{"compound": "trigonal Ge₅SnS₅Te", "space_group": "No. 156", "system": "(0001) plane strained biaxially by -2.4%", "method": "rVV10", "(0001) out-of-plane strain [%]": 3.530}
{"compound": "CdCN2", "space_group": "R-3m", "system": "-1% biaxial strain in the (0001) plane", "method": "r2SCAN", "(0001) out-of-plane strain [%]": 0.596}
{"compound": "hexagonal TiO", "space_group": "No. 189", "system": "(0001) plane strained biaxially by +3%", "method": "r2SCAN", "(0001) out-of-plane strain [%]": -1.790}
{"compound": "ScInN2", "space_group": "R-3m", "system": "+0.75% biaxial strain in the (0001) plane", "method": "PBEsol", "(0001) out-of-plane strain [%]": -0.399}
{"compound": "rhombohedral Pb₆CdSTe₆", "space_group": "No. 160", "system": "(0001) plane strained biaxially by +1.5%", "method": "HSE06", "(0001) out-of-plane strain [%]": -1.557}
{"compound": "rhombohedral Sr₂AsBr", "space_group": "No. 166", "system": "(0001) plane strained biaxially by +3.6%", "method": "r2SCAN", "(0001) out-of-plane strain [%]": -3.082}
{"compound": "rhombohedral In₂Al₂PSb₃", "space_group": "No. 160", "system": "(0001) plane strained biaxially by -3%", "method": "r2SCAN", "(0001) out-of-plane strain [%]": 1.677}
{"compound": "trigonal Sn₂GeSi₅", "space_group": "No. 156", "system": "(0001) plane strained biaxially by +1.6%", "method": "r2SCAN", "(0001) out-of-plane strain [%]": -0.484}
{"compound": "trigonal Nb₂W₃Mo₄", "space_group": "No. 164", "system": "(0001) plane strained biaxially by -0.5%", "method": "r2SCAN", "(0001) out-of-plane strain [%]": 0.504}
{"compound": "rhombohedral Cd₄SSeTe₂", "space_group": "No. 160", "system": "(0001) plane strained biaxially by +1%", "method": "HSE06", "(0001) out-of-plane strain [%]": -0.782}
{"compound": "Hf2SnS2Se4", "space_group": "P3m1", "system": "+1.5% biaxial strain in the (0001) plane", "method": "r2SCAN+D3(BJ)", "(0001) out-of-plane strain [%]": -0.830}
{"compound": "rhombohedral Mg₂CdHg₄S₇", "space_group": "No. 160", "system": "(0001) plane strained biaxially by +1.5%", "method": "HSE06", "(0001) out-of-plane strain [%]": -1.243}